First-principles data

Compound  Space group  System  Functional  Remark  Result
Sc-Hf-Zr compound Sc2Hf2Zr  R-3m  -  r2SCAN  -  lattice constant a 3.200 Å; lattice constant c 39.55 Å; density 7.644 g/cm³; mean distance to the nearest neighbour 3.152 Å; shortest distance between two atoms 3.080 Å
Cd2SnSiO6  R3  -  r2SCAN  -  lattice constant a 5.211 Å; lattice constant c 14.82 Å
MgPb4Se5  C2/m  Ga substituting for Pb (site 1 of 2), 1 in 12  r2SCAN  -  lattice constant a 7.332 Å; lattice constant b 4.219 Å; lattice constant c 17.70 Å; mean distance from the doped site to its 6 nearest neighbours 2.889 Å; change in volume per atom -2.100 %
Ba-Ag-Sn compound BaAg3Sn  I4mm  -  r2SCAN  -  lattice constant a 5.018 Å; lattice constant c 10.37 Å
YbNi5  P6/mmm  Pt substituting for Ni (8-fold site), 1 in 30  PBEsol  -  lattice constant a 4.819 Å; lattice constant c 3.897 Å; mean distance from the doped site to its 8 nearest neighbours 2.484 Å; change in volume per atom 1.279 %
Hf2Ni2GaBi  I-42d  -  r2SCAN  -  lattice constant a 6.040 Å; lattice constant c 12.02 Å; density 11.40 g/cm³; mean distance to the nearest neighbour 2.550 Å; shortest distance between two atoms 2.519 Å
MoCrC2 (molybdenum chromium carbide)  P63/mmc  -  PBEsol  -  lattice constant a 2.813 Å; lattice constant c 10.80 Å
HfCo2B2  I4/mmm  Rh substituting for Co, 10% Rh  r2SCAN  -  lattice constant a 3.467 Å; lattice constant c 8.494 Å; mean distance from the doped site to its 4 nearest neighbours 2.142 Å; change in volume per atom 2.059 %
In2AlP3 (indium aluminum phosphide)  P3m1  Mg at the In position (site 3 of 4), 1 in 16  r2SCAN  -  lattice constant a 4.060 Å; lattice constant c 20.06 Å; mean distance from the doped site to its 4 nearest neighbours 2.498 Å; change in volume per atom -0.284 %
Ti-Ir compound Ti3Ir  Immm  -  r2SCAN  -  lattice constant a 3.075 Å; lattice constant b 4.439 Å; lattice constant c 9.131 Å
Zr6BiSb (zirconium bismuth antimonide)  Pm-3  Cd at the Bi position, 1 in 4  r2SCAN  -  lattice constant a 5.644 Å; mean distance from the doped site to its 12 nearest neighbours 3.153 Å; change in volume per atom -0.341 %
Ba2MgAu6Al  R-3m  -  r2SCAN  -  lattice constant a 6.901 Å; lattice constant c 18.27 Å; density 9.969 g/cm³; mean distance to the nearest neighbour 2.725 Å; shortest distance between two atoms 2.516 Å
Fe-Co-Pd compound Fe2CoPd9  P4/mmm  Au at the Pd position (site 1 of 4), 1 in 36  r2SCAN  -  lattice constant a 3.856 Å; lattice constant c 11.62 Å; mean distance from the doped site to its 12 nearest neighbours 2.761 Å; change in volume per atom 0.397 %
In-Sn compound InSn  P-6m2  -  r2SCAN  doubtful: the k-mesh, or the interpolation on it, may be too coarse  lattice constant a 3.262 Å; lattice constant c 5.797 Å
Pt2Ge (platinum germanide)  P31m  W at the Pt position (11-fold site), 1 in 18  PBEsol  -  lattice constant a 6.568 Å; lattice constant c 3.741 Å; mean distance from the doped site to its 11 nearest neighbours 2.882 Å; change in volume per atom 1.923 %
In6PAs5  R3  -  r2SCAN  -  lattice constant a 7.424 Å; lattice constant c 21.13 Å